formula  symmetry  method  result
KPbMnCl5  C2/c  r2SCAN+U+rVV10  band centre from the valence band top (filled shells, Mn 3d) -2.75 eV; electrons per atom (filled shells, Cl 3p) 5.6; band centre from the valence band top (filled shells, Cl 3p) -2.06 eV
Rb2PbI2Br2  I4/mmm  r2SCAN+rVV10  band centre from the valence band top (filled shells, I 5p) -1.22 eV; electrons per atom (filled shells, Br 4p) 5.5; band centre from the valence band top (filled shells, Br 4p) -2.64 eV
lithium strontium indium arsenide LiSrInAs$_{2}$  C2/m  r2SCAN+rVV10  band centre from the valence band top (filled shells, As 4p) -2.06 eV
Cs$_{2}$TlSbBr$_{6}$  P2$_{1}$/c  r2SCAN+rVV10  band centre from the valence band top (filled shells, Sb 5s) -8.41 eV; electrons per atom (filled shells, Sb 5p) 2.1; electrons per atom (filled shells, Br 4p) 5.5; band centre from the valence band top (filled shells, Br 4p) -2.74 eV
rubidium bismuth zinc selenide RbBiZnSe$_{3}$  P2$_{1}$/m  r2SCAN+rVV10  band centre from the valence band top (filled shells, Zn 3d) -6.38 eV; electrons per atom (filled shells, Se 4p) 4.9; band centre from the valence band top (filled shells, Se 4p) -1.82 eV
cesium thallium mercury selenide CsTlHg$_{2}$Se$_{4}$  I222  r2SCAN+rVV10  band centre from the valence band top (filled shells, Hg 5d) -6.36 eV; electrons per atom (filled shells, Se 4p) 4.7; band centre from the valence band top (filled shells, Se 4p) -1.36 eV
CeK₂Se₃  #12  r2SCAN+rVV10  band centre from the valence band top (filled shells, Se 4p) -0.89 eV
Cs$_{2}$HfBrCl$_{5}$  I4mm  r2SCAN+rVV10  band centre from the valence band top (filled shells, Cl 3p) -1.64 eV
Rb$_{4}$La$_{3}$SbS$_{8}$  R$\bar{3}$m  r2SCAN+rVV10  band centre from the valence band top (filled shells, Sb 5s) -7.53 eV; electrons per atom (filled shells, Sb 5p) 2.2; electrons per atom (filled shells, S 3p) 4.9; band centre from the valence band top (filled shells, S 3p) -1.60 eV
CaGa2Se2S2  Cccm  r2SCAN  band centre from the valence band top (filled shells, S 3p) -2.17 eV
thallium iron gold chloride TlFe$_{2}$AuCl$_{8}$  P$\bar{1}$  r2SCAN+U+rVV10  band centre from the valence band top (filled shells, Au 5d) -1.30 eV; electrons per atom (filled shells, Cl 3p) 5.5; band centre from the valence band top (filled shells, Cl 3p) -2.19 eV
Cs2GeTe4  Pnma  r2SCAN+rVV10  band centre from the valence band top (filled shells, Te 5s) -10.33 eV; electrons per atom (filled shells, Te 5p) 4.5; band centre from the valence band top (filled shells, Te 5p) -1.73 eV